DFT results

The band of the bend of OH bonded to Hf and Si (one mode per cell) at the reacting site after the step O-H* + HfCl4 → O-HfCl3* + HCl on Si(100)-2×1 saturated with one OH and one H per dimer (OH groups aligned on one side of the row) (supercell cross-section 1.2 nm²) was studied in r2SCAN+rVV10 (remark: the product may have lower forms), where its harmonic vibrational wavenumber ν̃ equals 1062 cm⁻¹ and its ν̃_harm with H replaced by ²H equals 784 cm⁻¹.

Within rev-vdW-DF2, the band of the Si-O stretch of OH bonded to Si (mixed with the motion of the slab's own bonds; one mode per cell) at the reacting site after the step O-H* + SiPh(OMe)3 → O-SiPh(OMe)2* + MeOH on a-SiO$_2$ terminated by OH at an areal density of 4.1 nm⁻² (supercell cross-section 1.5 nm²) (remark: such values missed their lab check in r2SCAN+rVV10; one small patch, and a learned potential made the glass; the product may have lower forms) is found to have a harmonic vibrational wavenumber ν̃ of 938 cm⁻¹.